Calculated properties

formula; symmetry; system; functional; remark; result
Nb1 Ni1 (110); P4/mmm; thickness t = 7.6 Å; HISS+SOC; -; density of electronic states g(E) within roughly 0.2 eV on either side of the Fermi level 0.876 states/eV per atom
Al2 Mo1; Cmcm; -; DFT (PBEsol); -; "density of electronic states g(E) within roughly 0.2 eV on either side of the Fermi level 0.299 states/eV per atom; shear modulus (VRH average) 103.6 GPa; polycrystalline Young's modulus (Hill) 254.4 GPa; Poisson's ratio (Hill) 0.228; longitudinal sound speed in the polycrystalline material 7.268 km/s; transverse acoustic velocity vT in polycrystalline form 4.313 km/s"
Mg2BiN; R-3m; -; r2SCAN meta-GGA; -; density of electronic states g(E) within roughly 0.2 eV on either side of the Fermi level 0.104 states/eV per atom
Se5 Y6 Zn1 (010); C2/m; thickness t = 6.1 Å; DFT (PBEsol); -; density of electronic states g(E) within roughly 0.2 eV on either side of the Fermi level 0.558 states/eV per atom
Hf2 Mg2 Ti1 (110); I4/mmm; thickness t = 4.2 Å; DFT-LDA; -; density of electronic states g(E) within roughly 0.2 eV on either side of the Fermi level 1.161 states/eV per atom
Ag4 Zn3 (100); I4/mmm; thickness t = 4.6 Å; DFT (PBEsol); doubtful; density of electronic states g(E) within roughly 0.2 eV on either side of the Fermi level 0.378 states/eV per atom
Sr3Au2Sn; P4/mmm; -; HSE12; -; density of electronic states g(E) within roughly 0.2 eV on either side of the Fermi level 0.443 states/eV per atom
La3RuIn; P63/mmc; -; HSEsol; -; density of electronic states g(E) within roughly 0.2 eV on either side of the Fermi level 0.405 states/eV per atom